DFT results

Zr2TaCo2Si3 (Cmc2_1), biaxially strained by +1.6% in the (001) plane by DFT (PBE) -> D(E) averaged from about 0.4 eV below to about 0.4 eV above EF 0.650 states/eV per atom
TiMoCN (Cm) by SCAN -> D(E) averaged from about 0.4 eV below to about 0.4 eV above EF 0.369 states/eV per atom
HfVN2 (P4/mmm), ferromagnetic order by DFT (PBE) -> D(E) averaged from about 0.4 eV below to about 0.4 eV above EF 0.661 states/eV per atom, electron spin polarization in an energy window around EF 37.77 %, maximum local spin moment 0.995 μ_B
Ru2SnSi (P-6m2) by DFT (PBE) -> D(E) averaged from about 0.4 eV below to about 0.4 eV above EF 1.112 states/eV per atom
Pb5Ge2Si5 (P3m1), using the Sn5Ge2Si5 cell parameters by DFT (PBEsol) -> D(E) averaged from about 0.4 eV below to about 0.4 eV above EF 0.382 states/eV per atom
AuCu5Sn6 (P-3m1) by optB88-vdW -> D(E) averaged from about 0.4 eV below to about 0.4 eV above EF 0.330 states/eV per atom
TaMo2ReS8 (P2/m) by DFT-LDA -> D(E) averaged from about 0.4 eV below to about 0.4 eV above EF 0.587 states/eV per atom
Si6C5Ge (P3m1) by DFT-LDA -> D(E) averaged from about 0.4 eV below to about 0.4 eV above EF 0.152 states/eV per atom
La5Sb3 (P6_3/mcm) by r²SCAN+D3(BJ) (remark: doubtful) -> D(E) averaged from about 0.4 eV below to about 0.4 eV above EF 0.930 states/eV per atom
Sc12MnCoTe4 (P-62m), pressurized to 2 GPa by AM05 -> D(E) averaged from about 0.4 eV below to about 0.4 eV above EF 0.988 states/eV per atom
NbW2MoS8 (P3m1), -3% biaxial strain parallel to (0001), zero out-of-plane strain by GFN1-xTB (tight binding) -> D(E) averaged from about 0.4 eV below to about 0.4 eV above EF 0.256 states/eV per atom, strain-induced change in total energy 20.49 meV/atom, average of the two in-plane principal stresses (tension taken as positive) -6.966 GPa
Mo4Cr2CN5 (P3m1), biaxially strained by -1.2% in the (0001) plane by DFT (PBEsol) -> D(E) averaged from about 0.4 eV below to about 0.4 eV above EF 0.528 states/eV per atom, strain-induced change in total energy 6.009 meV/atom, average of the two in-plane principal stresses (tension taken as positive) -8.495 GPa
Pt2SiO4 (Fd-3m) by DFT (PBEsol) -> D(E) averaged from about 0.4 eV below to about 0.4 eV above EF 0.986 states/eV per atom
Fe3Mn6GeSi2 (P-3m1) by WC -> D(E) averaged from about 0.4 eV below to about 0.4 eV above EF 0.963 states/eV per atom, electron spin polarization in an energy window around EF 16.78 %, maximum local spin moment 2.131 μ_B
Ru2IrNiSi8 (P2/m), biaxially strained by -0.5% in the (001) plane by DFT (PBEsol) -> D(E) averaged from about 0.4 eV below to about 0.4 eV above EF 0.418 states/eV per atom, strain-induced change in total energy 0.303 meV/atom, average of the two in-plane principal stresses (tension taken as positive) -0.592 GPa
Hf2ZrNbO8 (Pmm2), uniaxial [100] strain of +2% by DFT (r2SCAN) (remark: doubtful) -> D(E) averaged from about 0.4 eV below to about 0.4 eV above EF 0.254 states/eV per atom